According to PBEsol ΔSCF on r2SCAN+rVV10 geometries, a Mg atom (in C5H5Mg; bonded to 5 C, and to 3 O of the surface) of the adsorbed product of the step O-H* + MgCp2 → O-Mg(C5H5)* + CpH on hydroxylated m-HfO2(-111) surface with terminal OH, bridging OH and H2O coverages of 2.3, 2.3 and 2.3 nm⁻² (coverage 0.76 per nm²) (remark: not checked against measurements; the product may have lower forms) has a core-level Mg 2p3/2 binding-energy shift relative to Mg bonded to 10 C in gaseous MgCp2 of -1.74 eV.
At the r2SCAN ΔSCF on r2SCAN+rVV10 geometries level, a Mg atom (bonded to 6 C, and to 2 F of the surface) of intact adsorbed MgCp2 on amorphous Al2O3 with 7.2 F per nm² (coverage 0.90 per nm²) (remark: not checked against measurements; one small patch, and a learned potential made the glass; the surface is metastable, as it has a lower form; partly dissociated, with a bond stretched by over 18%; a bond of the surface opens) shows a core-level Mg 2p3/2 binding-energy shift relative to Mg bonded to 10 C in gaseous MgCp2 of 0.91 eV, an initial-state part of the Mg 2p3/2 shift (relative to Mg bonded to 10 C in gaseous MgCp2) of 1.40 eV and a final-state (screening) part of the Mg 2p3/2 shift (relative to Mg bonded to 10 C in gaseous MgCp2) of -0.49 eV.
At the HSE06 ΔSCF on r2SCAN+rVV10 geometries level, a Mg atom (bonded to 3 C, and to 3 O of the surface) of intact adsorbed MgCp2 on clean m-ZrO2(-111) (coverage 0.75 per nm²) (remark: not checked against measurements; partly dissociated, with a bond stretched by over 18%) shows a core-level Mg 2p3/2 binding-energy shift relative to Mg bonded to 10 C in gaseous MgCp2 of -1.35 eV.